crystal; case; functional; remark; result
the reaction C2H2* → CHC* + H* on Ir(111); -; optB88-vdW//rev-vdW-DF2; not checked against measurements; energy of reaction with all species adsorbed separately 0.61 eV
the reaction Rh(acac)(cod)* → Rh(CH3C(O)CHC(CH2)O)(cod)* + H* on Rh(211); acac: acetylacetonate, cod: 1,5-cyclooctadiene; optB88-vdW//rev-vdW-DF2; this method puts whole depositions too far uphill; energy of reaction with all species adsorbed separately -0.90 eV
dissociation of Al(N(CH₃)₂)(Me-amd)* into Al(Me-amd)* and N(CH₃)₂* on Al/Sc-terminated Al₃Sc(111); Me-amd: N,N'-dimethylacetamidinate; r2SCAN+rVV10//rev-vdW-DF2; this method puts whole depositions too far uphill; energy of reaction with all species adsorbed separately 0.54 eV
a-Al₂O₃ (7.2 OH/nm²); reaction OH* + OctSH → C8H17S* + H2O (OctSH = 1-octanethiol), 2.22 nm² cell; ωB97M-V//r2SCAN+rVV10; "not checked against measurements; one patch of a glass that a learned potential made; the slab has a lower form"; "final-state energy with products adsorbed, relative to reactants at infinite separation -0.53 eV; reaction energy from the separated reactants to the separated products -0.12 eV; E(separated products) − E(separated reactants), with the surface annealed -0.26 eV; desorption energy of the gaseous by-product 0.41 eV"
SiHCl₂(a) → SiCl₂(a) + H(a) on the Si-terminated (110) face of Mo₃Si; -; r2SCAN+rVV10//rev-vdW-DF2; not checked against measurements; energy of reaction with all species adsorbed separately 0.17 eV
surface reaction cyclo[C(CH(CH₃)₂)CH₂CH₂CH(CH₃)CHCH](a) → cyclo[C(CH(CH₃)₂)CH₂CH₂C(CH₃)CHCH](a) + H(a) on the Ru(101̄5) facet; -; rev-vdW-DF2; not checked against measurements; energy of reaction with all species adsorbed separately -0.49 eV
reaction Si2H6* → 2 SiH3* on Sc/Si-terminated ScSi(010) (axes c < a < b); -; rev-vdW-DF2; not checked against measurements; energy of reaction with all species adsorbed separately -0.21 eV
amorphous Si3N4 with 4.3 NH2 and 4.3 NH per nm²; reaction NH2* + triazole → C2H2N3* + NH3 (triazole = 1,2,4-triazole), 1.16 nm² cell; rev-vdW-DF2//r2SCAN+rVV10; "not checked against measurements; its edge-sharing tetrahedra may be unusually reactive; one patch of a glass that a learned potential made; the slab has a lower form"; "final-state energy with products adsorbed, relative to reactants at infinite separation -0.73 eV; reaction energy from the separated reactants to the separated products -0.30 eV; desorption energy of the gaseous by-product 0.43 eV"
hydrogen-terminated Si(001)-2×1 surface, in-plane strain −1.5% (positive = tensile); reaction H* + H* → H2(g) (recombinative desorption) with one atom from each of two neighbouring top atoms that aren't dimerised (SiH-H and SiH-H), 2.29 nm² cell; r2SCAN+rVV10; not checked against measurements; "net reaction energy to the desorbed, separated products 0.17 eV; reaction energy to the adsorbed products, before desorption 0.14 eV; desorption energy of the gaseous product 0.03 eV"
Cu(100), with half a layer of Cl in fourfold hollows (c(2×2)); reaction Cl* + H2 → H* + HCl, 1.01 nm² cell; rev-vdW-DF2//r2SCAN+rVV10; not checked against measurements; "final-state energy with products adsorbed, relative to reactants at infinite separation 0.78 eV; reaction energy from the separated reactants to the separated products 0.94 eV; desorption energy of the gaseous by-product 0.15 eV"
surface reaction Ta(CH₃)Cl_ads → TaCl_ads + CH₃_ads on Al₃Ta(110), Al termination; -; r2SCAN+rVV10//rev-vdW-DF2; this method puts whole depositions too far uphill; energy of reaction with all species adsorbed separately 0.38 eV
reaction Ni(tmeda)Cl* → Ni(tmeda)* + Cl* on Ni-terminated δ-Ni2Si(100) (axes b < a < c); tmeda: tetramethylethylenediamine; rev-vdW-DF2; this method puts whole depositions too far uphill; energy of reaction with all species adsorbed separately -0.43 eV
Al–ligand bond cleavage on Al-terminated Al₃Ti(110) (Al(N(CH₃)₂)I* → AlI* + N(CH₃)₂*); -; r2SCAN+rVV10//rev-vdW-DF2; this method puts whole depositions too far uphill; energy of reaction with all species adsorbed separately 0.49 eV
SiHF₃* → SiHF₂* + F* on Co/Si-terminated CoSi(100); -; RPBE//rev-vdW-DF2; not checked against measurements; energy of reaction with all species adsorbed separately 0.40 eV
dissociation NiCl* → Ni* + Cl* on Ni/Si-terminated NiSi(111); -; optB88-vdW//rev-vdW-DF2; this method puts whole depositions too far uphill; energy of reaction with all species adsorbed separately -0.19 eV
the reaction SiHI2* → SiHI* + I* on Si-terminated hexagonal MoSi2(10-11); -; rev-vdW-DF2; "not checked against measurements; the surface itself rearranges; an adsorbate has partly split"; energy of reaction with all species adsorbed separately -0.66 eV
reaction Ti(N(CH3)2)3(Cp)* + H* → Ti(N(CH3)2)2(Cp)* + HN(CH3)2* on Si-terminated C54-TiSi2(111); -; r2SCAN+rVV10//rev-vdW-DF2; this method puts whole depositions too far uphill; energy of reaction with all species adsorbed separately -0.76 eV
scission of chemisorbed Ni(CO) into adsorbed Ni and adsorbed CO on Al/Ni-terminated NiAl(110); -; r2SCAN+rVV10//rev-vdW-DF2; this method puts whole depositions too far uphill; energy of reaction with all species adsorbed separately 0.44 eV
α-cristobalite SiO2(101) with 4.9 single silanols per nm²; reaction O-H* + RuO4 → O-RuO3(OH)*, 1.63 nm² cell; optB88-vdW//r2SCAN+rVV10; not checked against measurements; final-state energy with products adsorbed, relative to reactants at infinite separation 0.48 eV
Mo(110) (clean surface); "reaction MoCl5 → MoCl4* + Cl* at a full inhibitor layer of butanal (bound by butanal → C4H7O* + ½ H2; 5.9 per nm²), 1.54 nm² cell"; r2SCAN+rVV10; "not checked against measurements; other bonds change too; the inhibitors move aside, over an unknown barrier"; final-state energy with products adsorbed, relative to reactants at infinite separation -1.64 eV
amorphous HfO2 with 6.7 OH per nm²; "reaction HfCl4 → HfCl3* + Cl* at a full inhibitor layer of butylamine (bound by BuNH2 + OH* → C4H10N* + H2O; 4.2 per nm²), less one molecule per cell,, 1.19 nm² cell"; optB88-vdW//r2SCAN+rVV10; "not checked against measurements; one patch of a glass that a learned potential made"; final-state energy with products adsorbed, relative to reactants at infinite separation -1.75 eV
methyl-terminated OSG (SiCOH) with Me/Si ≈ 0.33 (Si₃₀C₁₀O₅₅H₃₀ cell); reaction Si-O + HCl → Si-Cl + H-O of one molecule with one Si-O bond, at one 1.63 Å bond picked as typical, with the attacked Si bonded to 3 O and 1 C, and the leaving O to 2 Si at an angle of 144° to the bond; r2SCAN+rVV10; "this method missed its lab check on reaction energies; the glass is a bond-switching model"; reaction energy relative to the gas-phase molecule and the pristine glass (negative = exothermic) 1.08 eV
La₂Si₂O₇ (amorphous); reaction La-O + HF → La-F + H-O of one molecule with one La-O bond, at one 2.45 Å bond picked as typical, with the attacked La bonded to 7 O, and the leaving O to 1 Si and 2 La at angles of 97° and 145° to the bond; r2SCAN+rVV10; "this method missed its lab check on reaction energies; a learned potential made the glass; other bonds change too; the search is unsure in glasses with a metal; the molecule falls apart with no barrier"; reaction energy relative to the gas-phase molecule and the pristine glass (negative = exothermic) -0.83 eV
the reaction MoI4* + H* → MoI3* + HI* on Si-terminated Mo5Si3(110); -; optB88-vdW//rev-vdW-DF2; this method puts whole depositions too far uphill; energy of reaction with all species adsorbed separately -0.19 eV
reaction Cu(CH3CH(CH2)CH3)* → Cu(CH3C(CH2)CH3)* + H* on Al-terminated θ-CuAl2(001); -; rev-vdW-DF2; this method puts whole depositions too far uphill; energy of reaction with all species adsorbed separately 0.16 eV
*CHNH decomposition to *CH + *NH over the Si-terminated (021) facet of ZrSi₂ (lattice constants c < a < b); -; r2SCAN+rVV10//rev-vdW-DF2; not checked against measurements; energy of reaction with all species adsorbed separately -1.39 eV
CH₃CH₂CH₂CH* ⟶ CH₃CH₂CH₂C* + H* dissociation on the mixed Ru/Si-terminated (110) facet of RuSi (CsCl type); -; r2SCAN+rVV10//rev-vdW-DF2; not checked against measurements; energy of reaction with all species adsorbed separately -0.07 eV
Si₃₆F₈O₆₈ model of FSG (SiOF) containing 7 atom % F; reaction Si-F + H2 → Si-H + HF of one molecule with one Si-F bond, at one 1.58 Å bond picked as typical, with the attacked Si bonded to F at 1.58, O at 1.61, O at 1.61 and O at 1.61 Å, and the leaving F to 1 Si; PBE0-D3(BJ) on r2SCAN+rVV10 geometries; "the same calculation in r2SCAN+rVV10 missed its lab check on reaction energies; the glass is a bond-switching model"; reaction energy (relative to the gas-phase molecule and pristine glass, by-product in the gas phase, negative if exothermic) 1.27 eV
otherwise H-passivated 4H-SiC(0001̄) surface with bilayer-high steps; "reaction SiH3* + H* → SiH2* + H2(g) (elimination from an adsorbed fragment; the group's H leaves with the other site's H, and its Si atom bonds to that site) at an atom of a step's edge and a top atom bonded to it (Si-SiH3 and C-H), 2.62 nm² cell"; rev-vdW-DF2//r2SCAN+rVV10; not checked against measurements; "net reaction energy to the desorbed, separated products 1.99 eV; reaction energy to the adsorbed products, before desorption 1.94 eV; desorption energy of the gaseous product 0.05 eV"
the reaction CH3CH2OH* → CH3CHOH* + H* on Co(0001); -; rev-vdW-DF2; not checked against measurements; energy of reaction with all species adsorbed separately 0.10 eV
clean Si(001)-2×1, with its top layer of Ge; reaction Sb (adatom) + Ge (top layer) → Sb (top layer) + Ge (adatom) (an adatom's exchange into the top layer), 2.36 nm² cell; HSE06-D3(BJ)//r2SCAN+rVV10; not checked against measurements; energy change of the reaction -0.06 eV
hydrogenated amorphous silicon carbonitride (SiCN:H) with 39% H (modelled as Si36N22C28H54); reaction Si-CH3 + HCl → Si-Cl + CH4 of one molecule with one Si-CH3 bond, lowest found in a search over such bonds; r2SCAN+rVV10; "this method missed its lab check on reaction energies; the glass is a bond-switching model"; reaction energy (relative to the gas-phase molecule and pristine glass, by-product in the gas phase, negative if exothermic) -1.34 eV